Calculated properties

Crystal & Space group & Functional & Volume [Å³/atom] \\
\hline
Na$_4$Y$_3$VO$_8$ & C2/m, monoclinic & r²SCAN+U & 13.0 \\
CsCuInCl$_6$ & C2, monoclinic & r²SCAN+rVV10 & 30.7 \\
NiZnSn & F-43m, cubic & r²SCAN & 16.9 \\
CrRu$_5$Al$_4$ & P4/mmm, tetragonal & r²SCAN & 13.2 \\